DFT results

Formula & Symmetry & Theory & Remark & ΔE_mix vs. P-43m Cu3NbS4 and P-43m Cu3NbSe4 [meV/atom] \\
\hline
Cu3NbSe3S & R3m & DFT-HSE06 & doubtful: it includes the strain energy of another functional's geometry & -1.830 \\